Simulation summary

α-cristobalite SiO$_{2}$(101) terminated by 4.9 non-geminal single silanol groups per nm², reaction O-SiMe(OMe)2* + O3 → O-Si(OMe)2(OOOMe)* (oxidant's insertion; following O-H* + SiMe(OMe)3 → O-SiMe(OMe)2* + MeOH; the grafted Si is bonded to one O of the surface), surface supercell of 1.63 nm² by RPBE//r2SCAN+rVV10 (remark: not checked against measurements; a spin crossing wasn't calculated; one determinant describes ozone poorly; other bonds change too) -> activation barrier (from the adsorbed state) 1.34 eV, transition-state energy (relative to the separated reactants) 1.39 eV, reverse barrier (largest rise from a minimum to a saddle) 3.24 eV, overall barrier (largest rise from any state to a later one) 1.39 eV